Computed values

## Ni<sub>8</sub>AgAu (space group #10)
DFT-PBEsol results
average DOS within approximately ±0.2 eV of the Fermi level: 1.515 states/eV per atom
spin polarization near E<sub>F</sub>: -75.51 %
largest on-site spin moment: 0.693 μB

## Fe<sub>2</sub>In (space group #164)
revTPSS results
average DOS within approximately ±0.2 eV of the Fermi level: 0.408 states/eV per atom
Fermi velocity averaged over the Fermi surface: 5.507 10⁵ m/s
spin polarization near E<sub>F</sub>: 4.77 %
largest on-site spin moment: 2.501 μB

## Dy<sub>2</sub>S<sub>2</sub>Te (space group #139)
PET-OMat-S (machine-learned potential) results
lowest zone-center optical phonon frequency (negative if imaginary): -48.49 cm-1

## triclinic AlInGa2PSb3 (space group No. 1), P1 order with 83% unlike pairs
DFT (LDA) results
total energy with respect to the Pm-ordered phase: -4.311 meV per atom

## POCl<sub>3</sub> (space group #31)
DD-PBE0 results
calculated electronic band gap: 9.21 eV

## C14H8Se2 (space group P21/c), -1% biaxial strain in the (100) plane
r2SCAN+D3(BJ) results
largest Se–ligand distance in the first coordination shell: 1.883 Å

## BaSrNH (space group #8)
PET-MAD-S 1.6+D3(BJ) (machine-learned potential) results
V/N: 20.9 A^3/atom

## AuIF<sub>6</sub> (space group #225)
DFT-HSE06 results
calculated electronic band gap: 1.61 eV

## beta-krypton difluoride (space group #136), external pressure of 8 GPa
HSE06+D3 results
calculated smallest direct gap: 5.081 eV
hole effective mass (harmonic mean over directions): 1.430 m_e

## HfTaO<sub>4</sub> (space group #113)
TPSS results
average DOS within approximately ±0.4 eV of the Fermi level: 0.498 states/eV per atom

## demicheleite-(Br) (bismuth sulfobromide)
rev-vdW-DF2 results
remark: doubtful
hole effective mass (harmonic mean over directions): 0.928 m_e

## Li<sub>4</sub>Nb<sub>4</sub>SO<sub>7</sub> (space group #8), +2.25% (001) biaxial strain, out-of-plane dimension fixed
DFT-HSE06 results
calculated smallest direct gap: 2.166 eV